Calculated properties

Li2SrSnS4 [I-42m], +2.4% uniaxial strain along [100], other dimensions held by DFT (PBEsol) → hole effective mass mh* harmonically averaged over directions 0.775 m₀, strain energy 3.138 meV/atom, σ (uniaxial, tension positive) 1.881 GPa
PtTe2, sheet, +2% biaxial strain in its plane by HSE06@PBE → electron affinity χ 4.00 eV